Simulation summary

HSE06+D3(BJ) run on SnPt3S4Se4 (space group Cm), neutral S antisite on the Pt site (S_Pt) (next to 3 S and 3 Se), 36-atom cell finished: calculated widest gap near the Fermi level = 0.785 eV, calculated gap between filled and empty levels = 0.785 eV